| compound | symmetry | method | ε_2 at 3 eV excluding the intraband (Drude) term | ε_2 at 5 eV excluding the intraband (Drude) term |
|---|---|---|---|---|
| Sr2Au3GaSn4 | P-4m2 | r²SCAN | 15 | 5.2 |
| HfCoRuGa | F-43m | r²SCAN | 19 | 17 |